Formula	Space group	Case	Theory	Remark	Result
TaW3S7Se	Pm	P substituting for S (site 5 of 7), 1 in 28	r2SCAN+D3(BJ)	-	average DOS within approximately ±0.4 eV of the Fermi level 0.243 states/eV per atom
L12 Au3Cu	-	Rh at the Au position (Rh_Au), 1/24 substitution	r2SCAN+SOC	doubtful	ΔE_sub 0.05 eV
Y3MoC3	Cmcm	neutral Y vacancy (site 1 of 2), 28-atom cell	DFT (r2SCAN)	-	mean radial displacement of the defect's first coordination shell (positive outward) 0.135 Å; largest displacement magnitude among host-lattice atoms 0.198 Å
TaPd7	C2/m	-	DFT-PBEsol	-	average DOS within approximately ±0.4 eV of the Fermi level 0.630 states/eV per atom
monoclinic Pd4Ni2Si7Ge	Cm	-	HSE12s	-	average DOS within approximately ±0.4 eV of the Fermi level 0.249 states/eV per atom
Co3PdN	Pm-3m	neutral N vacancy, 40-atom cell, from the pure elements	DFT-PBEsol	-	formation energy E_f 1.00 eV
orthorhombic Zn5S3Se2	Imm2	(100) slab, 3.9 Å slab	hybrid DFT (HSE06)	-	IP 6.64 eV
rhombohedral LaPdAg2In4	R-3m	neutral In-site vacancy (V_In) (4-fold site), 32-atom supercell	DFT-PBEsol	-	average DOS within approximately ±0.4 eV of the Fermi level 0.445 states/eV per atom
orthorhombic PtOF2	Pca2_1	isolated sheet, 1 monolayer	HSE06+D3	-	theoretical electronic band gap 2.45 eV
orthorhombic Mg3Cd3Zn2O8	Amm2	neutral Mg-on-Cd antisite (Mg_Cd) (site 1 of 2), 32-atom supercell	hybrid DFT (HSE06)	-	theoretical largest Eg near the Fermi energy 1.998 eV; theoretical HOMO-LUMO energy gap ΔEHL 1.998 eV
monoclinic Al6PAs5	C2	(100) slab, 6.0 Å slab	DFT (r2SCAN)	-	electron affinity χ 4.98 eV
tetragonal Ti5RhCo4	P4/mmm	(110) slab, 8.3 Å slab	DFT (r2SCAN)	doubtful	magnetic moment per atom 0.15 μ_B/atom
tetragonal Mg3Sc2Ru	P4/mmm	-	hybrid DFT (HSE06)	-	average DOS within approximately ±0.4 eV of the Fermi level 0.342 states/eV per atom
CaAuZn2Ga	Fmm2	-	vdW-DF3-opt1	-	average volume per atom 19.1 Å³/atom
rhombohedral Ir3Al4	R-3m	neutral Al-site vacancy (V_Al) (11-fold site), 28-atom host supercell, Al-rich regime	SG4	doubtful: it includes the strain energy of another functional's geometry	formation energy E_f 3.99 eV
ilmenite MgTiO3	-	As at the Ti position (As_Ti), 1/8 substitution	DFT-PBEsol	-	total spin moment per cell 0.998 μ_B; largest on-site spin moment 0.204 μ_B
trigonal Nb5WC3N3	P3m1	O at the N position (O_N) (site 2 of 3), 1/12 substitution	DFT (r2SCAN)	-	average DOS within approximately ±0.4 eV of the Fermi level 0.339 states/eV per atom
Mg2Zn2S3Te	Cm	(010) surface, 4.0 Å film	rev-vdW-DF2	-	theoretical electronic band gap 2.96 eV
KBaSb	F-43m	-	MGGAC	doubtful	directionally averaged hole effective mass (harmonic mean) 1.339 m0
monoclinic Mg2Zr6Co5Ru3	Pm	-	SOGGA	-	magnetic moment per atom 0.09 μ_B/atom
triclinic Hg2OCl	P-1	Ga at the Hg position (Ga_Hg) (2-fold site), 1/16 substitution	DFT (r2SCAN)	-	lattice parameter along the a axis 6.017 Å; unit cell dimension b 6.697 Å; c 9.708 Å; average distance from the dopant site to its 2 nearest neighbors 1.807 Å; volume change per atom 0.438 %
triclinic Sr2ZnPBi	P-1	-	DFT (r2SCAN)	-	theoretical largest Eg near the Fermi energy 0.624 eV; theoretical HOMO-LUMO energy gap ΔEHL 0.624 eV
trigonal Na2ThP2	P-3m1	(11-20) slab, 10.9 Å slab	DFT (r2SCAN)	-	specific surface energy 0.91 J m⁻²
tetragonal Mg4Pt5Cu	P4/mmm	(101) slab, 11.6 Å slab	MACE-MPA-0 (machine-learned potential)	-	specific surface energy 1.69 J m⁻²